[PBEsol] argutite (germanium dioxide), migration of the Mn interstitial, path: the lowest for long-range travel along one line, charge +3 (remark: the supercell may bias an open shell's anisotropy; not checked against measurements): lowest principal value of the elastic dipole difference, saddle point minus orientation-averaged ground state (positive = expansive) = -2.1 eV, ΔP2 (ΔP1 ≤ ΔP2 ≤ ΔP3), principal values of the saddle-point elastic dipole minus the orientation-averaged ground-state dipole, positive = expansive = 2.3 eV, largest eigenvalue of ΔPij = Pij(saddle) − ⟨Pij(ground state)⟩ averaged over orientations (positive for lattice expansion) = 2.3 eV
[r2SCAN] 2H-aluminum nitride, migration of the Cr interstitial, path: the lowest for long-range travel within one plane, charge +3 (remark: a rival form or path lies close; the supercell may bias an open shell's anisotropy; not checked against measurements): lowest principal value of the elastic dipole difference, saddle point minus orientation-averaged ground state (positive = expansive) = -3.1 eV, ΔP2 (ΔP1 ≤ ΔP2 ≤ ΔP3), principal values of the saddle-point elastic dipole minus the orientation-averaged ground-state dipole, positive = expansive = 7.6 eV, largest eigenvalue of ΔPij = Pij(saddle) − ⟨Pij(ground state)⟩ averaged over orientations (positive for lattice expansion) = 10.5 eV
[HSE06] CuAu-I ordered InGaAs2, migration of the Al interstitial, an ordered alloy, path: the lowest for long-range travel within one plane, charge +3 (remark: not checked against measurements): lowest principal value of the elastic dipole difference, saddle point minus orientation-averaged ground state (positive = expansive) = -3.8 eV, ΔP2 (ΔP1 ≤ ΔP2 ≤ ΔP3), principal values of the saddle-point elastic dipole minus the orientation-averaged ground-state dipole, positive = expansive = -2.7 eV, largest eigenvalue of ΔPij = Pij(saddle) − ⟨Pij(ground state)⟩ averaged over orientations (positive for lattice expansion) = -2.3 eV
[HSE06] beta-gallium oxide, migration of the B interstitial, path: the lowest for long-range travel along one line, charge +3 (remark: a rival form or path lies close; not checked against measurements): lowest principal value of the elastic dipole difference, saddle point minus orientation-averaged ground state (positive = expansive) = -6.3 eV, ΔP2 (ΔP1 ≤ ΔP2 ≤ ΔP3), principal values of the saddle-point elastic dipole minus the orientation-averaged ground-state dipole, positive = expansive = 1.7 eV, largest eigenvalue of ΔPij = Pij(saddle) − ⟨Pij(ground state)⟩ averaged over orientations (positive for lattice expansion) = 4.5 eV
[HSE06] cubic yttrium oxide, migration of the Al interstitial, path: the lowest for long-range travel, charge +3 (remark: not checked against measurements): lowest principal value of the elastic dipole difference, saddle point minus orientation-averaged ground state (positive = expansive) = -12.5 eV, ΔP2 (ΔP1 ≤ ΔP2 ≤ ΔP3), principal values of the saddle-point elastic dipole minus the orientation-averaged ground-state dipole, positive = expansive = -1.3 eV, largest eigenvalue of ΔPij = Pij(saddle) − ⟨Pij(ground state)⟩ averaged over orientations (positive for lattice expansion) = 0.6 eV
[RPBE] MnP-type nickel monosilicide (space group Pnma), Ni-vacancy-assisted migration of Ni-site Cr, path: the lowest for long-range travel along one line (remark: a rival form or path lies close; not checked against measurements): lowest principal value of the elastic dipole difference, saddle point minus orientation-averaged ground state (positive = expansive) = -5.6 eV, ΔP2 (ΔP1 ≤ ΔP2 ≤ ΔP3), principal values of the saddle-point elastic dipole minus the orientation-averaged ground-state dipole, positive = expansive = -0.1 eV, largest eigenvalue of ΔPij = Pij(saddle) − ⟨Pij(ground state)⟩ averaged over orientations (positive for lattice expansion) = 15.6 eV
[r2SCAN] monoclinic zirconia, migration of the K interstitial, path: the lowest for long-range travel along one line, charge +1 (remark: a rival form or path lies close; not checked against measurements): lowest principal value of the elastic dipole difference, saddle point minus orientation-averaged ground state (positive = expansive) = -1.9 eV, ΔP2 (ΔP1 ≤ ΔP2 ≤ ΔP3), principal values of the saddle-point elastic dipole minus the orientation-averaged ground-state dipole, positive = expansive = 14.3 eV, largest eigenvalue of ΔPij = Pij(saddle) − ⟨Pij(ground state)⟩ averaged over orientations (positive for lattice expansion) = 16.2 eV
[HSE06] hafnon (hafnium silicate), migration of the La interstitial, path: the lowest for long-range travel along one line, charge +3 (remark: not checked against measurements): lowest principal value of the elastic dipole difference, saddle point minus orientation-averaged ground state (positive = expansive) = -28.1 eV, ΔP2 (ΔP1 ≤ ΔP2 ≤ ΔP3), principal values of the saddle-point elastic dipole minus the orientation-averaged ground-state dipole, positive = expansive = 12.2 eV, largest eigenvalue of ΔPij = Pij(saddle) − ⟨Pij(ground state)⟩ averaged over orientations (positive for lattice expansion) = 22.8 eV
[HSE06] 3C-SiC (space group F-43m), La migration by the interstitial mechanism, path: the lowest for long-range travel, charge +3 (remark: not checked against measurements): lowest principal value of the elastic dipole difference, saddle point minus orientation-averaged ground state (positive = expansive) = -17.1 eV, ΔP2 (ΔP1 ≤ ΔP2 ≤ ΔP3), principal values of the saddle-point elastic dipole minus the orientation-averaged ground-state dipole, positive = expansive = 7.5 eV, largest eigenvalue of ΔPij = Pij(saddle) − ⟨Pij(ground state)⟩ averaged over orientations (positive for lattice expansion) = 11.3 eV
[PBEsol] rutile tin dioxide, migration of the As interstitial, path: the lowest for long-range travel, charge +3 (remark: depends on the cell's size; a rival form or path lies close; not checked against measurements): lowest principal value of the elastic dipole difference, saddle point minus orientation-averaged ground state (positive = expansive) = -19.6 eV, ΔP2 (ΔP1 ≤ ΔP2 ≤ ΔP3), principal values of the saddle-point elastic dipole minus the orientation-averaged ground-state dipole, positive = expansive = 8.8 eV, largest eigenvalue of ΔPij = Pij(saddle) − ⟨Pij(ground state)⟩ averaged over orientations (positive for lattice expansion) = 18.4 eV
[PBEsol] fcc aluminum, Al-vacancy-assisted migration of Al-site Ge, path: the lowest for long-range travel (remark: this method missed its lab check): lowest principal value of the elastic dipole difference, saddle point minus orientation-averaged ground state (positive = expansive) = 0.0 eV, ΔP2 (ΔP1 ≤ ΔP2 ≤ ΔP3), principal values of the saddle-point elastic dipole minus the orientation-averaged ground-state dipole, positive = expansive = 1.0 eV, largest eigenvalue of ΔPij = Pij(saddle) − ⟨Pij(ground state)⟩ averaged over orientations (positive for lattice expansion) = 4.2 eV
[HSE06] rock-salt magnesium oxide, migration of the Ga interstitial, path: the lowest for long-range travel, charge +1 (remark: a rival form or path lies close; not checked against measurements): lowest principal value of the elastic dipole difference, saddle point minus orientation-averaged ground state (positive = expansive) = -7.5 eV, ΔP2 (ΔP1 ≤ ΔP2 ≤ ΔP3), principal values of the saddle-point elastic dipole minus the orientation-averaged ground-state dipole, positive = expansive = 3.3 eV, largest eigenvalue of ΔPij = Pij(saddle) − ⟨Pij(ground state)⟩ averaged over orientations (positive for lattice expansion) = 13.7 eV
[RPBE] body-centered cubic tungsten, migration of the F interstitial, path: the lowest for long-range travel (remark: the same calculation in PBEsol missed its lab check): lowest principal value of the elastic dipole difference, saddle point minus orientation-averaged ground state (positive = expansive) = -6.1 eV, ΔP2 (ΔP1 ≤ ΔP2 ≤ ΔP3), principal values of the saddle-point elastic dipole minus the orientation-averaged ground-state dipole, positive = expansive = 2.5 eV, largest eigenvalue of ΔPij = Pij(saddle) − ⟨Pij(ground state)⟩ averaged over orientations (positive for lattice expansion) = 5.1 eV
[HSE06] C (space group Fd-3m), As migration by the interstitial mechanism, path: the lowest for long-range travel, charge +1 (remark: a change of spin could lower the barrier; the same calculation in r2SCAN missed its lab check): lowest principal value of the elastic dipole difference, saddle point minus orientation-averaged ground state (positive = expansive) = -19.9 eV, ΔP2 (ΔP1 ≤ ΔP2 ≤ ΔP3), principal values of the saddle-point elastic dipole minus the orientation-averaged ground-state dipole, positive = expansive = 2.6 eV, largest eigenvalue of ΔPij = Pij(saddle) − ⟨Pij(ground state)⟩ averaged over orientations (positive for lattice expansion) = 22.1 eV
[r2SCAN] C54 titanium disilicide (space group Fddd), migration of the H interstitial, path: the lowest for long-range travel along one line (remark: a rival form or path lies close; not checked against measurements): lowest principal value of the elastic dipole difference, saddle point minus orientation-averaged ground state (positive = expansive) = -1.1 eV, ΔP2 (ΔP1 ≤ ΔP2 ≤ ΔP3), principal values of the saddle-point elastic dipole minus the orientation-averaged ground-state dipole, positive = expansive = -0.8 eV, largest eigenvalue of ΔPij = Pij(saddle) − ⟨Pij(ground state)⟩ averaged over orientations (positive for lattice expansion) = 4.1 eV
[r2SCAN] diamond cubic silicon (space group Fd-3m), Si-vacancy-assisted migration of Si-site B, path: the lowest for long-range travel, charge -1 (remark: a rival form or path lies close; this method missed its lab check): lowest principal value of the elastic dipole difference, saddle point minus orientation-averaged ground state (positive = expansive) = -19.8 eV, ΔP2 (ΔP1 ≤ ΔP2 ≤ ΔP3), principal values of the saddle-point elastic dipole minus the orientation-averaged ground-state dipole, positive = expansive = -4.2 eV, largest eigenvalue of ΔPij = Pij(saddle) − ⟨Pij(ground state)⟩ averaged over orientations (positive for lattice expansion) = 5.9 eV
[r2SCAN] HfZrO4 (space group Pc), H migration by the interstitial mechanism, an ordered alloy, path: the lowest for long-range travel within one plane, charge +1 (remark: a rival form or path lies close; not checked against measurements): lowest principal value of the elastic dipole difference, saddle point minus orientation-averaged ground state (positive = expansive) = -4.6 eV, ΔP2 (ΔP1 ≤ ΔP2 ≤ ΔP3), principal values of the saddle-point elastic dipole minus the orientation-averaged ground-state dipole, positive = expansive = -0.6 eV, largest eigenvalue of ΔPij = Pij(saddle) − ⟨Pij(ground state)⟩ averaged over orientations (positive for lattice expansion) = 7.6 eV
[r2SCAN] bixbyite indium oxide (space group Ia-3), migration of the Ga interstitial, path: the lowest for long-range travel, charge +3 (remark: a rival form or path lies close; not checked against measurements): lowest principal value of the elastic dipole difference, saddle point minus orientation-averaged ground state (positive = expansive) = -13.0 eV, ΔP2 (ΔP1 ≤ ΔP2 ≤ ΔP3), principal values of the saddle-point elastic dipole minus the orientation-averaged ground-state dipole, positive = expansive = -0.2 eV, largest eigenvalue of ΔPij = Pij(saddle) − ⟨Pij(ground state)⟩ averaged over orientations (positive for lattice expansion) = 1.8 eV
[HSE06] HfO2 (hafnium oxide) (space group Pca2_1), migration of the Br interstitial, path: the lowest for long-range travel along one line, charge +1 (remark: a rival form or path lies close; not checked against measurements): lowest principal value of the elastic dipole difference, saddle point minus orientation-averaged ground state (positive = expansive) = -14.0 eV, ΔP2 (ΔP1 ≤ ΔP2 ≤ ΔP3), principal values of the saddle-point elastic dipole minus the orientation-averaged ground-state dipole, positive = expansive = -5.5 eV, largest eigenvalue of ΔPij = Pij(saddle) − ⟨Pij(ground state)⟩ averaged over orientations (positive for lattice expansion) = 12.2 eV
[RPBE] fcc iridium (space group Fm-3m), Ir-vacancy-assisted migration of Ir-site Mn, path: the lowest for long-range travel (remark: a rival form or path lies close; the same calculation in PBEsol missed its lab check): lowest principal value of the elastic dipole difference, saddle point minus orientation-averaged ground state (positive = expansive) = -2.2 eV, ΔP2 (ΔP1 ≤ ΔP2 ≤ ΔP3), principal values of the saddle-point elastic dipole minus the orientation-averaged ground-state dipole, positive = expansive = 3.0 eV, largest eigenvalue of ΔPij = Pij(saddle) − ⟨Pij(ground state)⟩ averaged over orientations (positive for lattice expansion) = 13.9 eV
[r2SCAN] Rh (space group Fm-3m), W migration by the vacancy mechanism, path: the lowest for long-range travel, on Rh's site, paired with a vacancy of Rh (remark: a rival form or path lies close; the same calculation in PBEsol missed its lab check): lowest principal value of the elastic dipole difference, saddle point minus orientation-averaged ground state (positive = expansive) = -1.6 eV, ΔP2 (ΔP1 ≤ ΔP2 ≤ ΔP3), principal values of the saddle-point elastic dipole minus the orientation-averaged ground-state dipole, positive = expansive = 1.2 eV, largest eigenvalue of ΔPij = Pij(saddle) − ⟨Pij(ground state)⟩ averaged over orientations (positive for lattice expansion) = 11.7 eV
[HSE06] theta-alumina, migration of the Na interstitial, path: the lowest for long-range travel along one line, charge +1 (remark: a rival form or path lies close; not checked against measurements): lowest principal value of the elastic dipole difference, saddle point minus orientation-averaged ground state (positive = expansive) = -1.2 eV, ΔP2 (ΔP1 ≤ ΔP2 ≤ ΔP3), principal values of the saddle-point elastic dipole minus the orientation-averaged ground-state dipole, positive = expansive = 2.7 eV, largest eigenvalue of ΔPij = Pij(saddle) − ⟨Pij(ground state)⟩ averaged over orientations (positive for lattice expansion) = 3.5 eV
[PBEsol] zinc-blende gallium phosphide (space group F-43m), migration of the O interstitial, path: the lowest for long-range travel, charge 0 (remark: not checked against measurements): lowest principal value of the elastic dipole difference, saddle point minus orientation-averaged ground state (positive = expansive) = -3.0 eV, ΔP2 (ΔP1 ≤ ΔP2 ≤ ΔP3), principal values of the saddle-point elastic dipole minus the orientation-averaged ground-state dipole, positive = expansive = 0.2 eV, largest eigenvalue of ΔPij = Pij(saddle) − ⟨Pij(ground state)⟩ averaged over orientations (positive for lattice expansion) = 1.7 eV
[PBEsol] hexagonal La2O3 (space group P-3m1), K migration by the interstitial mechanism, path: the lowest for long-range travel within one plane, charge +1 (remark: not checked against measurements): lowest principal value of the elastic dipole difference, saddle point minus orientation-averaged ground state (positive = expansive) = -1.9 eV, ΔP2 (ΔP1 ≤ ΔP2 ≤ ΔP3), principal values of the saddle-point elastic dipole minus the orientation-averaged ground-state dipole, positive = expansive = 4.4 eV, largest eigenvalue of ΔPij = Pij(saddle) − ⟨Pij(ground state)⟩ averaged over orientations (positive for lattice expansion) = 26.2 eV